formula, space group, system, functional, remark, result
orthorhombic In₂(TeO₃)₃, #62, -, HSE06 hybrid DFT, -, calculated Eg 4.34 eV
tetragonal Zr₂CoCuSn₂, #122, "(101) facet, non-spin-polarized", r2SCAN meta-GGA, -, surface energy 1.93 J/m2
MgZnSnO4, P4122, -, HSE06 hybrid DFT, -, calculated Eg (direct) 4.18 eV
triclinic La₈NbV₇O₃₂, #1, -, HSE06 hybrid DFT, -, total magnetic moment per atom 0.00 μ_B/atom
Na6PdSn2, R-3m, (10-11) surface, r2SCAN meta-GGA, -, surface energy 0.31 J/m2
orthorhombic NdNiAl₂, #63, -, r2SCAN meta-GGA, -, atomic volume 19.0 Å3/atom
Fe2MnSi, Fm-3m, (110) surface, r2SCAN meta-GGA, -, energy of hydrogen adsorption with the regularized-restored SCAN (r²SCAN) functional -0.97 eV; energy of sulfur adsorption with the regularized-restored SCAN (r²SCAN) functional -2.86 eV; difference in adsorption energies (H minus S) at the r²SCAN level 1.90 eV
NiGe2, Cmce, temperature: 1000, "PET-MAD, by classical dynamics", -, "average linear CTE (300–1000 K, MD with a universal MLIP) 18.3 ×10⁻⁶ K⁻¹"
SiS2, P21/c, -, HSE06 hybrid DFT, -, calculated Eg 4.07 eV
cubic Ti₃ON₃, #217, -, HSE06 hybrid DFT, -, calculated Eg 0.00 eV
Co5Ir3, C2/c, (20-1) surface, r2SCAN meta-GGA, -, surface energy 2.20 J/m2
Hf3Al2N, P4132, neutral N vacancy, r2SCAN meta-GGA, -, ΔM_tot per vacancy -2.65 μB
monoclinic Ba₂Cu₂ThTe₅, #12, -, HSE06 hybrid DFT, -, calculated Eg (direct) 0.97 eV; calculated band gap with SOC 0.61 eV
orthorhombic Ce₃B₂N₄, #71, point defect V_N⁰, r2SCAN meta-GGA, -, ΔM_tot per vacancy 0.43 μB
orthorhombic SrZnGe₂, #63, -, r2SCAN meta-GGA, -, mass density 5.61 g/cm3; decomposition energy (negative if stable) 20 meV atom⁻¹; cohesive energy (E_coh) 3.21 eV/atom; DOS at the Fermi level 0.26 per eV per atom
beta-Ga2Se3, Cc, -, DD-RSH-CAM with spin-orbit coupling, -, "calculated DD-RSH-CAM direct–fundamental gap difference Eg,dir − Eg 0.00 eV"
tetragonal MgHf₃N₄, #139, -, r2SCAN meta-GGA, -, weighted surface energy of the Wulff shape 1.64 J/m2; particle flatness (Wulff model) 1.05; degree of elongation of the equilibrium particle shape 1; Wulff crystal sphericity 0.82; nanoparticle formation energy (size 5 nm) -1.641 eV/atom
hexagonal Pd₇B₃, #186, -, r2SCAN+rVV10, -, atomic volume 12.2 Å3/atom
monoclinic La₂Fe₂P₂N, #12, -, r2SCAN meta-GGA, -, shear modulus G 58 GPa; Young modulus 146 GPa
tetragonal ZrTaN₂, #123, -, r2SCAN meta-GGA, -, atomic volume 11.3 Å3/atom
La4Co2Sn5, Amm2, (001) surface, r2SCAN meta-GGA, "on the La side of (001), next to La", DFT-r2SCAN energy of side-by-side NH₃ dissociation products -0.80 eV
rhombohedral CoSnF₆, #148, -, r2SCAN+U, -, shear modulus G 26 GPa; Young modulus 59 GPa
TiCu2P, I41/amd, (116) surface, r2SCAN meta-GGA, -, vacuum work function 4.51 eV
trigonal In₁₆Ge₁₅OsTe₄₈, #157, -, r2SCAN+rVV10, -, atomic volume 31.8 Å3/atom